A pair made of Al replacing Zr and H in an interstitial position (Al_Zr–Hᵢ) in ordered Hf₀.₅Zr₀.₅O₂ (space group Pc, #7) (polar orthorhombic phase, Hf and Zr in alternate (001) planes, charge 0, C1 symmetry, local vibrational mode: the highest of 2 found about its light atoms, mainly a stretch of O-H) was studied in HSE06 at r2SCAN's lattice (remark: further local modes may be missing; rough, as the stretch pulls hard on its neighbours), where its vibrational frequency in the harmonic approximation equals 3564 cm^-1.
the short-circuited Cr/o-Hf₀.₅Zr₀.₅O₂/Cr heterostructure (polar Pca2_1 phase, all layers (111)-oriented) (6 cation planes thick, ordered alloy, bcc Cr strained to fit the film, abrupt single-domain model, polarization counted from cubic fluorite, planes counted from the interface that the polarization points away from) was studied in r2SCAN+rVV10 (remark: not checked against measurements; the electrode is strained by up to 6.0%), where its average cation charge from Bader analysis in cation layer 1 equals 2.53 e, its average cation charge from Bader analysis in cation layer 2 equals 2.67 e, its average cation charge from Bader analysis in cation layer 3 equals 2.67 e, its average cation charge from Bader analysis in cation layer 4 equals 2.67 e, its average cation charge from Bader analysis in cation layer 5 equals 2.67 e and its average cation charge from Bader analysis in cation layer 6 equals 2.43 e.
a reaction intermediate of Rh(CH₂CHCH₂)(CO)₂ + BH₃ → RhH(CO)₂ + BH₂CH₂CHCH₂ (ligand exchange, gas phase) (singlet state, after bond formation but before bond cleavage) was studied in ωB97M-V//ωB97X-D3(BJ) (remark: not checked against measurements), where its enthalpy at 298 K with respect to the infinitely separated reactants equals -78.7 kJ/mol.
gaseous MoOCl⁻ (triplet, anion of: chlorooxomolybdenum) was studied in PBE0-D3(BJ)//ωB97X-D3(BJ) (remark: a ground state's spin is unsure), where its electronic energy of the S = 2 state relative to the S = 1 state equals -0.09 eV.
ion-pair production in the gas phase (e + IF₂ → IF⁺ + F⁻ + e) was studied in PBE0-D3(BJ)//ωB97X-D3(BJ) (remark: not checked against measurements), where its thermodynamic threshold energy at 0 K equals 9.31 eV.
Within scalar-relativistic r2SCAN, the He–I pair (neutral atoms, isolated) (lowest state identified, spin-unrestricted SCF) is found to have a net number of unpaired spins at a separation of 1.4 Å of 1, a net number of unpaired spins at a separation of 1.5 Å of 1, a net number of unpaired spins at a separation of 1.6 Å of 1, a net number of unpaired spins at a separation of 1.8 Å of 1, a net number of unpaired spins at a separation of 2 Å of 1 and a net number of unpaired spins at a separation of 2.2 Å of 1.
Within r2SCAN + Landauer transport, the [12̄10] symmetric tilt grain boundary with boundary plane (303̄7) in hcp Ru (remark: this method missed its lab check; may not be converged) is found to have a RA of 0.584 fΩ m², an average electron reflection coefficient of 50.5 % and a G/A (Landauer) of 0.8658 ×10¹⁵ S/m².
Within HSE06 on r2SCAN geometries, an O atom (bonded to 1 Ga and 2 Zn; 4.00 Å from the defect) at interstitial H (charge +1; as a hydroxyl; nearest metals Zn at 2.4 Å, Zn at 2.6 Å, Zn at 2.6 Å, Zn at 3.0 Å and Ga at 3.0 Å) in amorphous Ga-Zn oxide (Ga:Zn = 1:5) (remark: such values missed their lab check; a learned potential made the glass) is found to have a ¹⁷O C_Q of 3.90 MHz.